Relaxed structures from a DFT study of the etch step (*Ge)2(*GeH)Ge(SH) + HF(g) + H2O(g) → (*Ge)(*GeH)GeF(SH) + *GeH + H2O(g) (HF breaking the Ge-Ge back bond, with H2O as the proton's relay) on Ge(100)-(2×1), with one SH and one H on each dimer, and every SH on the same side of the row

They can include metastable forms and reference structures, such as a clean host or a free molecule. Learned potentials proposed many of the starting structures, and made any amorphous part.

A slab (FGe56H27OS4), relaxed in r2SCAN+rVV10 with the first 32 atoms held:
89
Lattice="11.3135 0 0 0 11.3135 0 0 0 27.5" pbc="T T F"
H 3.677 0.849 6.008
H 9.332 0.846 6.002
H 4.809 1.98 6.006
H 10.468 1.982 6.001
H 0.847 3.673 6.001
H 6.505 3.678 6.008
H 1.982 4.81 6.002
H 7.637 4.81 6.006
H 3.674 6.501 6
H 9.333 6.506 6.008
H 4.812 7.637 6.001
H 10.465 7.64 6.005
H 0.85 9.334 6.009
H 6.503 9.33 6.001
H 1.98 10.467 6.006
H 7.641 10.466 6
Ge 2.828 0 6.938
Ge 8.485 0 6.938
Ge 0 2.828 6.938
Ge 5.657 2.828 6.938
Ge 2.828 5.657 6.938
Ge 8.485 5.657 6.938
Ge 0 8.485 6.938
Ge 5.657 8.485 6.938
Ge 1.414 1.414 8.353
Ge 7.071 1.414 8.353
Ge 4.243 4.243 8.353
Ge 9.899 4.243 8.353
Ge 1.414 7.071 8.353
Ge 7.071 7.071 8.353
Ge 4.243 9.899 8.353
Ge 9.899 9.899 8.353
Ge 11.296 0.022 9.762
Ge 2.807 2.845 9.762
Ge 8.508 2.807 9.758
Ge 0.023 5.632 9.756
Ge 5.634 5.681 9.76
Ge 2.849 8.466 9.758
Ge 8.458 8.509 9.758
Ge 5.674 11.295 9.759
Ge 4.241 1.411 11.098
Ge 7.073 4.245 11.083
Ge 9.896 7.069 11.075
Ge 1.424 9.904 11.093
Ge 9.904 1.418 11.253
Ge 1.412 4.236 11.252
Ge 4.238 7.073 11.253
Ge 7.064 9.901 11.252
Ge 5.663 2.832 12.449
Ge 8.496 5.649 12.448
Ge 0.002 8.478 12.432
Ge 2.849 11.296 12.48
Ge 8.478 0.011 12.699
Ge 11.312 2.831 12.725
Ge 2.818 5.658 12.704
Ge 5.645 8.492 12.715
Ge 1.5 1.336 14.014
Ge 6.992 1.495 14.003
Ge 4.321 4.177 13.995
Ge 9.822 4.327 14.026
Ge 7.15 6.999 13.978
Ge 1.318 7.141 13.993
Ge 9.967 9.819 13.967
Ge 4.175 9.964 14.062
Ge 9.006 7.97 15.245
Ge 0.53 10.757 15.232
Ge 5.165 0.519 15.291
Ge 3.387 2.296 15.256
Ge 7.963 3.344 15.274
Ge 6.208 5.131 15.252
Ge 10.784 6.191 15.286
Ge 2.29 8.974 15.27
H 5.59 0.217 16.73
H 8.309 2.988 16.727
H 11.161 5.837 16.731
H 2.552 8.551 16.717
H 5.133 6.777 17.186
S 8.403 8.808 17.229
S 11.3 0.115 17.323
S 2.742 2.896 17.335
S 5.808 5.631 17.415
H 3.787 3.731 17.53
H 7.693 7.725 17.613
F 4.852 9.024 17.692
H 10.666 10.285 17.655
H 4.239 9.74 17.86
H 2.23 10.884 18.016
H 3.391 0.572 18.088
O 3.199 10.937 18.053

A slab (FGe56H27OS4), relaxed in r2SCAN+rVV10 with the first 32 atoms held:
89
Lattice="11.3135 0 0 0 11.3135 0 0 0 27.5" pbc="T T F"
H 3.677 0.849 6.008
H 9.332 0.846 6.002
H 4.809 1.98 6.006
H 10.468 1.982 6.001
H 0.847 3.673 6.001
H 6.505 3.678 6.008
H 1.982 4.81 6.002
H 7.637 4.81 6.006
H 3.674 6.501 6
H 9.333 6.506 6.008
H 4.812 7.637 6.001
H 10.465 7.64 6.005
H 0.85 9.334 6.009
H 6.503 9.33 6.001
H 1.98 10.467 6.006
H 7.641 10.466 6
Ge 2.828 0 6.938
Ge 8.485 0 6.938
Ge 0 2.828 6.938
Ge 5.657 2.828 6.938
Ge 2.828 5.657 6.938
Ge 8.485 5.657 6.938
Ge 0 8.485 6.938
Ge 5.657 8.485 6.938
Ge 1.414 1.414 8.353
Ge 7.071 1.414 8.353
Ge 4.243 4.243 8.353
Ge 9.899 4.243 8.353
Ge 1.414 7.071 8.353
Ge 7.071 7.071 8.353
Ge 4.243 9.899 8.353
Ge 9.899 9.899 8.353
Ge 11.297 0.022 9.761
Ge 2.806 2.845 9.762
Ge 8.509 2.807 9.759
Ge 0.021 5.634 9.757
Ge 5.635 5.681 9.759
Ge 2.85 8.466 9.759
Ge 8.458 8.509 9.758
Ge 5.676 11.293 9.759
Ge 4.242 1.41 11.095
Ge 7.074 4.247 11.083
Ge 9.895 7.07 11.077
Ge 1.422 9.903 11.093
Ge 9.904 1.415 11.253
Ge 1.412 4.239 11.251
Ge 4.24 7.073 11.254
Ge 7.064 9.901 11.254
Ge 5.664 2.83 12.446
Ge 11.312 8.479 12.435
Ge 8.494 5.652 12.452
Ge 2.851 11.293 12.477
Ge 8.482 0.007 12.703
Ge 11.309 2.834 12.721
Ge 2.817 5.66 12.705
Ge 5.646 8.491 12.719
Ge 1.506 1.342 14.005
Ge 6.994 1.493 13.999
Ge 4.323 4.178 13.991
Ge 9.823 4.33 14.026
Ge 7.155 7.005 13.988
Ge 1.316 7.142 13.992
Ge 9.972 9.818 13.978
Ge 4.172 9.962 14.065
Ge 0.534 10.772 15.234
Ge 5.17 0.515 15.288
Ge 3.397 2.292 15.253
Ge 7.962 3.343 15.27
Ge 6.207 5.13 15.252
Ge 10.781 6.195 15.285
Ge 9.005 7.977 15.265
Ge 2.283 8.976 15.272
H 5.597 0.217 16.727
H 8.31 2.984 16.723
H 11.167 5.831 16.726
H 2.545 8.549 16.717
H 0.263 1.308 17.224
H 5.096 6.753 17.184
S 2.765 2.879 17.345
S 8.423 8.768 17.267
S 11.271 0.005 17.364
S 5.779 5.612 17.414
H 3.77 3.768 17.52
H 7.598 7.738 17.55
F 4.864 8.989 17.678
H 4.253 9.707 17.84
H 2.245 10.857 18.004
O 3.216 10.916 17.995
H 3.411 0.547 18.079

A slab (FGe56H27OS4), relaxed in r2SCAN+rVV10 with the first 32 atoms held:
89
Lattice="11.3135 0 0 0 11.3135 0 0 0 27.5" pbc="T T F"
H 3.677 0.849 6.008
H 9.332 0.846 6.002
H 4.809 1.98 6.006
H 10.468 1.982 6.001
H 0.847 3.673 6.001
H 6.505 3.678 6.008
H 1.982 4.81 6.002
H 7.637 4.81 6.006
H 3.674 6.501 6
H 9.333 6.506 6.008
H 4.812 7.637 6.001
H 10.465 7.64 6.005
H 0.85 9.334 6.009
H 6.503 9.33 6.001
H 1.98 10.467 6.006
H 7.641 10.466 6
Ge 2.828 0 6.938
Ge 8.485 0 6.938
Ge 0 2.828 6.938
Ge 5.657 2.828 6.938
Ge 2.828 5.657 6.938
Ge 8.485 5.657 6.938
Ge 0 8.485 6.938
Ge 5.657 8.485 6.938
Ge 1.414 1.414 8.353
Ge 7.071 1.414 8.353
Ge 4.243 4.243 8.353
Ge 9.899 4.243 8.353
Ge 1.414 7.071 8.353
Ge 7.071 7.071 8.353
Ge 4.243 9.899 8.353
Ge 9.899 9.899 8.353
Ge 11.292 0.02 9.757
Ge 8.506 2.808 9.757
Ge 2.809 2.854 9.757
Ge 0.024 5.637 9.759
Ge 5.635 5.68 9.762
Ge 2.851 8.464 9.761
Ge 8.461 8.504 9.758
Ge 5.675 11.289 9.758
Ge 4.244 1.417 11.083
Ge 7.072 4.243 11.089
Ge 9.898 7.07 11.086
Ge 1.413 9.9 11.089
Ge 9.898 1.412 11.245
Ge 7.051 9.878 11.25
Ge 1.433 4.26 11.252
Ge 4.245 7.074 11.26
Ge 2.83 0.006 12.448
Ge 5.661 2.825 12.453
Ge 8.489 5.654 12.459
Ge 0.006 8.474 12.453
Ge 0.011 2.841 12.681
Ge 2.843 5.674 12.735
Ge 5.642 8.478 12.743
Ge 8.466 11.298 12.68
Ge 1.481 1.355 13.978
Ge 7.002 1.47 13.988
Ge 4.337 4.169 14.015
Ge 9.846 4.309 13.987
Ge 7.135 6.963 14.033
Ge 1.348 7.169 14.03
Ge 9.961 9.83 13.973
Ge 4.134 9.984 14.023
Ge 5.117 0.549 15.246
Ge 8.029 3.286 15.24
Ge 9.052 7.922 15.219
Ge 0.487 10.827 15.232
Ge 3.338 2.317 15.256
Ge 6.257 5.031 15.288
Ge 10.819 6.152 15.265
Ge 2.247 9.062 15.29
F 4.324 7.147 15.682
H 4.77 7.787 16.295
H 5.484 0.206 16.711
H 8.403 2.91 16.68
H 11.142 5.809 16.727
H 2.536 8.779 16.77
H 5.17 9.612 17.142
S 11.214 0.272 17.257
S 2.691 2.878 17.321
O 5.401 8.68 17.251
H 6.384 8.654 17.263
S 8.598 8.561 17.363
S 6.044 5.164 17.53
H 4.989 5.996 17.544
H 3.83 3.562 17.568
H 10.641 10.428 17.641
H 8.41 7.305 17.815

A slab (FGe56H27OS4), relaxed in r2SCAN+rVV10 with the first 32 atoms held:
89
Lattice="11.3135 0 0 0 11.3135 0 0 0 27.5" pbc="T T F"
H 3.677 0.849 6.008
H 9.332 0.846 6.002
H 4.809 1.98 6.006
H 10.468 1.982 6.001
H 0.847 3.673 6.001
H 6.505 3.678 6.008
H 1.982 4.81 6.002
H 7.637 4.81 6.006
H 3.674 6.501 6
H 9.333 6.506 6.008
H 4.812 7.637 6.001
H 10.465 7.64 6.005
H 0.85 9.334 6.009
H 6.503 9.33 6.001
H 1.98 10.467 6.006
H 7.641 10.466 6
Ge 2.828 0 6.938
Ge 8.485 0 6.938
Ge 0 2.828 6.938
Ge 5.657 2.828 6.938
Ge 2.828 5.657 6.938
Ge 8.485 5.657 6.938
Ge 0 8.485 6.938
Ge 5.657 8.485 6.938
Ge 1.414 1.414 8.353
Ge 7.071 1.414 8.353
Ge 4.243 4.243 8.353
Ge 9.899 4.243 8.353
Ge 1.414 7.071 8.353
Ge 7.071 7.071 8.353
Ge 4.243 9.899 8.353
Ge 9.899 9.899 8.353
Ge 11.296 0.021 9.759
Ge 2.807 2.849 9.763
Ge 8.504 2.81 9.759
Ge 0.024 5.633 9.755
Ge 5.634 5.679 9.76
Ge 2.852 8.462 9.758
Ge 8.46 8.508 9.759
Ge 5.675 11.296 9.758
Ge 4.244 1.416 11.095
Ge 7.068 4.246 11.09
Ge 9.899 7.067 11.076
Ge 1.421 9.899 11.086
Ge 9.903 1.418 11.246
Ge 7.061 9.9 11.25
Ge 1.417 4.247 11.256
Ge 4.238 7.065 11.256
Ge 8.495 5.653 12.45
Ge 0.007 8.473 12.433
Ge 5.654 2.837 12.463
Ge 2.847 11.297 12.462
Ge 8.482 0.007 12.691
Ge 11.309 2.841 12.71
Ge 2.823 5.658 12.728
Ge 5.645 8.484 12.711
Ge 1.493 1.339 13.985
Ge 7.006 1.497 13.995
Ge 4.318 4.17 14.038
Ge 9.825 4.331 14.022
Ge 7.15 6.999 13.985
Ge 1.323 7.154 14.015
Ge 9.969 9.816 13.955
Ge 4.167 9.961 14.043
Ge 9.005 7.979 15.248
Ge 0.514 10.781 15.217
Ge 5.175 0.506 15.259
Ge 3.381 2.254 15.264
Ge 7.972 3.343 15.274
Ge 6.218 5.131 15.269
Ge 10.778 6.197 15.286
Ge 2.286 9.006 15.291
H 5.569 0.197 16.707
H 8.328 2.982 16.724
H 11.146 5.835 16.732
H 2.576 8.639 16.749
S 11.189 0.249 17.233
H 5.162 6.774 17.192
S 8.437 8.781 17.256
H 1.785 1.897 17.435
S 2.856 2.724 17.419
S 5.85 5.639 17.427
H 7.653 7.726 17.569
F 4.919 9.034 17.666
H 11.029 10.357 17.81
H 4.479 9.796 18.049
H 3.595 0.545 18.291
O 3.749 11.019 18.761
H 4.208 11.272 19.567

A slab (FGe56H25S4), relaxed in r2SCAN+rVV10 with the first 32 atoms held:
86
Lattice="11.3135 0 0 0 11.3135 0 0 0 27.5" pbc="T T F"
H 3.677 0.849 6.008
H 9.332 0.846 6.002
H 4.809 1.98 6.006
H 10.468 1.982 6.001
H 0.847 3.673 6.001
H 6.505 3.678 6.008
H 1.982 4.81 6.002
H 7.637 4.81 6.006
H 3.674 6.501 6
H 9.333 6.506 6.008
H 4.812 7.637 6.001
H 10.465 7.64 6.005
H 0.85 9.334 6.009
H 6.503 9.33 6.001
H 1.98 10.467 6.006
H 7.641 10.466 6
Ge 2.828 0 6.938
Ge 8.485 0 6.938
Ge 0 2.828 6.938
Ge 5.657 2.828 6.938
Ge 2.828 5.657 6.938
Ge 8.485 5.657 6.938
Ge 0 8.485 6.938
Ge 5.657 8.485 6.938
Ge 1.414 1.414 8.353
Ge 7.071 1.414 8.353
Ge 4.243 4.243 8.353
Ge 9.899 4.243 8.353
Ge 1.414 7.071 8.353
Ge 7.071 7.071 8.353
Ge 4.243 9.899 8.353
Ge 9.899 9.899 8.353
Ge 5.662 0.019 9.748
Ge 11.284 0.023 9.76
Ge 8.493 2.807 9.759
Ge 2.818 2.851 9.77
Ge 0.046 5.626 9.767
Ge 5.63 5.674 9.768
Ge 2.849 8.447 9.753
Ge 8.469 8.501 9.75
Ge 4.251 1.444 11.133
Ge 7.046 4.221 11.104
Ge 9.903 7.048 11.075
Ge 1.407 9.879 11.063
Ge 7.072 9.944 11.18
Ge 9.886 1.423 11.251
Ge 1.464 4.249 11.289
Ge 4.244 7.072 11.267
Ge 8.474 5.638 12.429
Ge 0.011 8.45 12.437
Ge 2.818 11.286 12.42
Ge 5.682 2.83 12.563
Ge 5.648 8.584 12.614
Ge 11.301 2.848 12.691
Ge 8.47 11.294 12.689
Ge 2.883 5.66 12.813
Ge 7.146 7.109 13.826
Ge 1.426 1.28 13.922
Ge 9.818 4.336 13.999
Ge 1.316 7.138 14.043
Ge 9.949 9.778 13.954
Ge 4.148 9.984 13.994
Ge 6.998 1.409 14.068
Ge 4.349 4.11 14.201
H 6.138 6.201 14.534
Ge 3.228 2.208 15.243
Ge 8.951 7.952 15.233
Ge 0.488 10.746 15.214
Ge 5.085 0.482 15.342
Ge 8.177 3.135 15.33
Ge 10.744 6.19 15.294
Ge 2.294 9.007 15.265
Ge 6.129 4.318 16.038
H 8.779 2.597 16.637
H 11.08 5.823 16.745
H 2.656 8.681 16.722
H 5.418 0.016 16.76
F 6.398 5.911 16.772
S 2.264 3.058 17.105
S 8.323 8.738 17.229
S 11.194 0.155 17.255
H 7.634 7.624 17.545
H 1.803 1.879 17.574
H 10.796 10.257 17.691
S 5.8 3.069 17.856
H 4.453 3.219 17.927
